compound; space group; system; functional; shortest N-Mo interatomic distance [Å]
cubic Mo; Im3̄m; Ti_Mo-N_i pair, supercell of 108 sites, pair distance 2.15 Å, 4 shared host neighbours, N with 5 neighbouring Mo; DFT-r2SCAN; 1.93